First-principles data

r2SCAN+rVV10 run on Cs2SrCu2Cl6 in No. 12 finished: average electron effective mass = 0.49 m0
r2SCAN+rVV10 run on CsErCdSe3 in No. 63 finished: average electron effective mass = 0.53 m0
DFT-r2SCAN run on NaLa2SbO6 in R-3 finished: average electron effective mass = 0.97 m0
DFT-r2SCAN run on Au3AsS3 in No. 161 finished: average electron effective mass = 0.41 m0
r2SCAN+U run on MnZrTaO6 in No. 102 finished: average electron effective mass = 33.00 m0
r2SCAN+U run on BaNi3(CO3)4 in No. 155 finished: average electron effective mass = 5.50 m0
DFT-r2SCAN run on ordered Ge0.5Si0.5O2 in No. 152 finished: average electron effective mass = 0.50 m0
r2SCAN+U run on ferric niobate in No. 119 finished: average electron effective mass = 0.58 m0